Calculated properties

Q: What does r2SCAN+rVV10 give for orthorhombic WO2F2 (Cmcm, #63)?
A: The bulk modulus is 55 GPa.

Task: estimate the r2SCAN+rVV10 result for orthorhombic KAgS (Pnma, #62).
Answer: bulk modulus 17 GPa

Q: What does DFT (r2SCAN) give for Mg3ZnN (Pm-3m)?
A: The bulk modulus is 79 GPa.

Q: What does DFT (r2SCAN) give for NiRu3Ir12 (P4/mmm)?
A: The bulk modulus is 355 GPa.

Task: estimate the DFT (r2SCAN) result for orthorhombic Sr2Pd2Si (Fdd2, #43).
Answer: bulk modulus 59 GPa

Q: What does DFT (r2SCAN) give for Y2CF2 (P-3m1)?
A: The bulk modulus is 124 GPa.

Q: What does r2SCAN+rVV10 give for orthorhombic NbIrSe4 (Pmn2_1, #31)?
A: The bulk modulus is 45 GPa.

Q: What does DFT (r2SCAN) give for ScTe (P63/mmc)?
A: The bulk modulus is 68 GPa.

Task: estimate the r2SCAN+rVV10 result for monoclinic C3H5AgOS2 (P2_1/c, #14).
Answer: bulk modulus 15 GPa

Task: estimate the DFT (r2SCAN) result for orthorhombic HfZrIn2 (Cmmm, #65).
Answer: bulk modulus 104 GPa

Task: estimate the DFT (r2SCAN) result for Y2FePdC (P4/mmm).
Answer: bulk modulus 107 GPa

Q: What does DFT (r2SCAN) give for monoclinic ScZn11Ga (C2/m, #12)?
A: The bulk modulus is 94 GPa.